Calculated properties

- NbV$_3$W (space group C2/m, #12): r2SCAN plasma energy ħω_p 4.87 eV, rms band velocity at the Fermi level 3.30 ×10⁵ m/s, ρ·λ 7.69 ×10⁻¹⁶ Ω m², minimum plasma frequency 4.41 eV, ħω_p (max) 5.16 eV, resistivity–mean free path product along the best axis 7.00 ×10⁻¹⁶ Ω m²
- Y$_3$Ga$_2$ (space group P4/mbm, #127): r2SCAN shear elastic modulus 40.1 GPa, Young modulus 99.9 GPa, Poisson's ratio 0.24, calculated density 5.31 g/cm3, bulk modulus B 65.2 GPa, universal elastic anisotropy (A$_U$) 0.63
- Mn2NbV3O12 (space group Pm): r2SCAN+U electron effective mass m* 4.80 m0
- Sc$_6$PtAs$_2$Se$_3$ (space group C2/m, #12): r2SCAN As 4p orbital occupancy per atom 4.1, centre of gravity of the occupied As 4p states with respect to the Fermi energy -3.28 eV, Se 4p orbital occupancy per atom 4.8, centre of gravity of the occupied Se 4p states with respect to the Fermi energy -4.62 eV